Computed values

Co2Ba2F11 (P32) by r²SCAN+U => 5p orbital population per Ba atom (occupied states) 6.0, occupied Ba 5p band center relative to the valence band maximum -9.01 eV, 3d orbital population per Co atom (occupied states) 6.6, occupied Co 3d band center relative to the valence band maximum -4.34 eV, 2p orbital population per F atom (occupied states) 5.7, occupied F 2p band center relative to the valence band maximum -2.00 eV